Crystal	Symmetry	Case	Functional	Remark	Result
vanadium digermanide (VGe2)	P6_222	-	AM05	-	average DOS within approximately ±0.4 eV of the Fermi level 0.526 states/eV per atom
Pd9AlIn2	Immm	+2.4% equibiaxial strain in (001)	HSEsol	-	average DOS within approximately ±0.4 eV of the Fermi level 0.291 states/eV per atom; strain-induced change in total energy 8.810 meV per atom; ⟨σ∥⟩ (tension positive) 3.437 GPa
BaZnAg2Ga	I4mm	-	DFT (PBEsol)	-	average DOS within approximately ±0.4 eV of the Fermi level 0.543 states/eV per atom; isotropic shear modulus μ (Hill approximation) 14.46 GPa; isotropic Young's modulus in the Voigt–Reuss–Hill (VRH) scheme 39.95 GPa; c11 100.5 GPa; c12 23.69 GPa; c13 45.14 GPa
PdTeI2	P2_1/m	-	r2SCAN+rVV10	-	average DOS within approximately ±0.4 eV of the Fermi level 0.186 states/eV per atom
HfZr5C	Cm	-	r2SCAN meta-GGA	-	average DOS within approximately ±0.4 eV of the Fermi level 0.863 states/eV per atom; maximum zone-centre phonon frequency ω_max of the modelled cell 546.0 cm⁻¹; mixing energy relative to Hf6C and Zr6C in the P-31m structure 1.379 meV per atom
Pd3Hf	Pm-3m	-	r2SCAN meta-GGA	doubtful: the average over energy may be far from the value at the Fermi level itself, and can even change the other way	average DOS within approximately ±0.4 eV of the Fermi level 0.387 states/eV per atom
HfCu3S4	P-43m	-	DFT (PBEsol)	-	average DOS within approximately ±0.4 eV of the Fermi level 0.709 states/eV per atom
manganese(II) carbodiimide (MnCN2)	P-6m2	same cell size and shape as FeCN2	AM05	-	average DOS within approximately ±0.4 eV of the Fermi level 0.467 states/eV per atom; largest single-site spin moment (m_max) 3.562 μB